Simulation summary

r2SCAN + spin-orbit coupling gives holes in BaSnS3 (Pnma) (remark: The undoped crystal's own electrons and holes change the coefficient by 10 μV/K or more up to 10¹⁸ per cm³ at 900 K, and the second set's often at heavier doping and lower temperature too. Those values hang on the gap, and on giving electrons and holes the same relaxation time. r2SCAN usually makes a gap too narrow. HSE06 gives these bands a gap of 1.68 eV) a Seebeck coefficient at 300 K (doping 1e+18 per cm³) of 620 μV/K, a Seebeck coefficient at 300 K (doping 1e+19 per cm³) of 423 μV/K, a Seebeck coefficient at 300 K (doping 1e+20 per cm³) of 229 μV/K and a Seebeck coefficient at 300 K (doping 1e+21 per cm³) of 58 μV/K. r2SCAN meta-GGA gives YbMoO4Cl (P-1) a volume of 17 Å³ per atom. r2SCAN meta-GGA gives SrMg2V2O8 (I41cd) a vibrational free energy (50 K) of 74 meV/atom, a vibrational free energy (100 K) of 72 meV/atom, a vibrational free energy (200 K) of 64 meV/atom, a vibrational free energy (298 K) of 48 meV/atom, a vibrational free energy (600 K) of -34 meV/atom and a vibrational free energy (1000 K) of -198 meV/atom. r2SCAN+U+rVV10 predicts that sodium tetrachloroferrate (NaFeCl4) (P212121) has a calculated least direct gap of 2.78 eV. r2SCAN+U gives MnCr2TiO6 (R3) (remark: without LO-TO splitting) a highest zone-center phonon of 672 cm⁻¹. HSE06 + spin-orbit coupling gives valence-band holes in Ta3Sb(PO4)6 (R3) (remark: The holes are so heavy that they may hop rather than move in bands, which the calculation assumes) a Seebeck coefficient at 600 K (doping 1e+18 per cm³) of 722 μV/K, a Seebeck coefficient at 600 K (doping 1e+19 per cm³) of 523 μV/K, a Seebeck coefficient at 600 K (doping 1e+20 per cm³) of 323 μV/K and a Seebeck coefficient at 600 K (doping 1e+21 per cm³) of 104 μV/K. r2SCAN meta-GGA gives MnIr3 (Pm-3m) a zero point swelling of 0.27 % of volume, a volume at 300 K of 14.04 Å³/atom, a density at 300 K of 18.67 g/cm³, a static bulk modulus of 284 GPa, a bulk modulus at 0 K of 281 GPa and a bulk modulus at 300 K of 274 GPa. r2SCAN meta-GGA gives Sr2PtSbO6 (C2/m) a rms displacement at 298 K (Sb, a) of 0.065 Å, a rms displacement at 298 K (Sb, b) of 0.059 Å, a rms displacement at 298 K (Sb, c) of 0.065 Å, a rms displacement at 298 K (O, a) of 0.089 Å, a rms displacement at 298 K (O, b) of 0.092 Å and a rms displacement at 298 K (O, c) of 0.092 Å. r2SCAN meta-GGA gives Co2VGa (Fm-3m) a highest phonon frequency of 302 cm-1, a mean phonon frequency of 214 cm-1, a Debye temperature of the mean phonon frequency of 410 K, a widest phonon gap of 0 cm-1, a zero point energy of 39.7 meV/atom and an isochoric specific heat at 298 K of 0.381 J/(g K). r2SCAN meta-GGA gives Zn4Be3Si3O12S (P-43n) a largest Pockels coefficient of 0.66 pm/V, a largest n3r of 3.53 pm/V, a largest n3r over the permittivity along the field of 0.55 pm/V and a refractive index of 1.751. HSE06 + spin-orbit coupling predicts that conduction-band electrons in Mg6Bi2PN (Fm-3m) has a Seebeck coefficient at 900 K (doping 1e+18 per cm³) of -347 μV/K, a Seebeck coefficient at 900 K (doping 1e+19 per cm³) of -369 μV/K and a Seebeck coefficient at 900 K (doping 1e+20 per cm³) of -196 μV/K. HSE06 + spin-orbit coupling gives holes in AgMgGaTe3 (Cm) a Seebeck coefficient at 300 K (doping 1e+18 per cm³) of 475 μV/K, a Seebeck coefficient at 300 K (doping 1e+19 per cm³) of 286 μV/K, a Seebeck coefficient at 300 K (doping 1e+20 per cm³) of 132 μV/K and a Seebeck coefficient at 300 K (doping 1e+21 per cm³) of 23 μV/K.